{"formula": "the reaction Rh(acac)(cod)* → Rh(cod)* + acac* on Rh(111) precovered with 11.4 Al per nm²", "case": "1.57 nm² cell, acac: acetylacetonate, cod: 1,5-cyclooctadiene", "xc": "RPBE//rev-vdW-DF2", "remark": "the layer has a lower arrangement that the search missed; the search may have missed a lower arrangement of the layer; the top lies below the separated reactants or products", "E_TS − E(gas-phase reactant) [eV]": -1.83}
{"formula": "reaction Mo(PhEt)2* → Mo(PhEt)* + PhEt* on Mo(321) precovered with 5.4 CO per nm²", "case": "1.67 nm² cell, PhEt: ethylbenzene", "xc": "optB88-vdW//rev-vdW-DF2", "remark": "the same calculation in rev-vdW-DF2 missed its lab check on clean surfaces' barriers", "E_TS − E(gas-phase reactant) [eV]": -3.96, "transition-state destabilisation relative to the clean surface, both energies referenced to the gas (positive = less stable) [eV]": 1.31}
{"formula": "H transfer from adsorbed HCOOH to the surface, leaving adsorbed COOH, on Ir(211) already bearing 1.6 MeCp ligands per square nanometer", "case": "1.82 nm² cell", "xc": "rev-vdW-DF2", "remark": "this method missed its lab check on clean surfaces' barriers; any barrier to entering the layer is left out", "E_TS − E(gas-phase reactant) [eV]": -0.94}
{"formula": "elementary step HCOOH* → HCOO* + H* on Ru(0001) precovered with 1.3 cyclopentadienyl groups per nm²", "case": "1.59 nm² cell", "xc": "RPBE//rev-vdW-DF2", "remark": "any barrier to entering the layer is left out", "E_TS − E(gas-phase reactant) [eV]": 0.17}
{"formula": "reaction AlCpCl2* → AlCl2* + (Cp)* on Al-terminated NiAl(100)", "xc": "r2SCAN+rVV10//rev-vdW-DF2", "remark": "the same calculation in rev-vdW-DF2 missed its lab check; the top lies below the separated reactants or products", "E_TS − E(gas-phase reactant) [eV]": -3.27}
{"formula": "the reaction AlH(CH3)2* → Al(CH3)2* + H* on Al/Rh-terminated RhAl(110) precovered with 15.8 Rh per nm²", "case": "1.01 nm² cell", "xc": "optB88-vdW//rev-vdW-DF2", "remark": "the same calculation in rev-vdW-DF2 missed its lab check on clean surfaces' barriers; the top lies below the separated reactants or products", "E_TS − E(gas-phase reactant) [eV]": -3.09}
{"formula": "reaction MoH2Cp2* → MoH2(cyclo[CCHCHCHCH])(Cp)* + H* on Si-terminated tetragonal MoSi2(112) precovered with 4.8 I per nm²", "case": "1.65 nm² cell", "xc": "r2SCAN+rVV10//rev-vdW-DF2", "remark": "the same calculation in rev-vdW-DF2 missed its lab check on clean surfaces' barriers; the surface itself rearranges; the layer rearranges into a higher form than its reference, and a lower one may exist; any barrier to entering the layer is left out", "E_TS − E(gas-phase reactant) [eV]": -0.15}
{"formula": "reaction Ni(tmeda)Cl2* → NiCl2* + tmeda* on Ni/Si-terminated NiSi(111) precovered with 7.8 Ni per nm²", "case": "1.54 nm² cell, tmeda: tetramethylethylenediamine", "xc": "r2SCAN+rVV10//rev-vdW-DF2", "remark": "the same calculation in rev-vdW-DF2 missed its lab check on clean surfaces' barriers; the path may rise further; only an estimate, as no saddle converged; may be bound too weakly, as this method favours another spin", "E_TS − E(gas-phase reactant) [eV]": -2.27}